- V$_{2}$Ni$_{2}$In [P4/mbm]: DFT (r2SCAN) shear modulus 60 GPa, Young's modulus 158 GPa
- Be$_{3}$N$_{2}$ [R$\bar{3}$m]: DFT (r2SCAN) shear modulus 52 GPa, Young's modulus 142 GPa
- Bi$_{2}$Mn$_{2}$O$_{3}$S$_{2}$ [I$\bar{4}$m2]: r2SCAN+rVV10 shear modulus 23 GPa, Young's modulus 64 GPa
- ZrTiCu2Al2 [I-42d]: DFT (r2SCAN) shear modulus 66 GPa, Young's modulus 167 GPa